Q: What does rev-vdW-DF2//r2SCAN+rVV10 give for the removal of one surface atom as SiI(g) on H-terminated Si(110) (one H per top Si atom) with 9.6 H per nm² replaced by I (1.25 nm² slab cell) (remark: not checked against measurements; a rebuilt layer, which a real surface needn't reach; an upper bound)?
A: The energy required for removal at the least strongly held site found, any ligands being taken from the surface is 4.35 eV.